Calculated properties

Crystal; Case; Method; Remark; Energy of formation for charge state -1 [eV]
F_i defect in amorphous In-Ga-Zn oxide, cation ratio In:Ga:Zn = 2:3:1; mean over sites, Fermi level at the conduction band minimum, against ½F2; HISS; "a learned potential made the glass; not checked against measurements"; -3.79